monoclinic AgCuGa₂Se₂Te₂ [C2, No. 5], at 300 K
functional: r²SCAN+rVV10
phonon frequency below which 50% of the heat is carried: 26 cm⁻¹
phonon frequency below which 90% of the heat is carried: 79 cm⁻¹

BiInPt$_2$Ti$_2$ [I$\bar{4}$2d, no. 122], calculated at 600 K
functional: r2SCAN
lattice contribution to the thermal conductivity: 4.0 W/mK
lattice thermal conductivity κ$_l$ in the absence of isotopic disorder: 4.0 W/mK
phonon thermal conductivity for a grain size of 100 nm: 2.4 W/mK
lattice component of thermal diffusivity: 2.0 mm²/s
isochoric heat capacity per unit volume: 1.99 MJ/(m³ K)
anharmonic phonon line width in % of frequency (heat-capacity-weighted average): 1.5

PdBr$_2$ (palladium(II) bromide) [C2/c, no. 15], conduction-band electrons
functional: HSE06+SOC
thermopower S with 1e+18 carriers/cm³ at 900 K: -707 μV/K
thermopower S with 1e+19 carriers/cm³ at 900 K: -509 μV/K
thermopower S with 1e+20 carriers/cm³ at 900 K: -315 μV/K
thermopower S with 1e+21 carriers/cm³ at 900 K: -146 μV/K

Hf$_2$BaO$_5$ [C2/m, no. 12]
functional: r2SCAN
rms vibrational amplitude of O in the a direction at 298 K: 0.098 angstrom
rms displacement of O along the b axis at 298 K: 0.087 angstrom
rms displacement of O along c at 298 K: 0.093 angstrom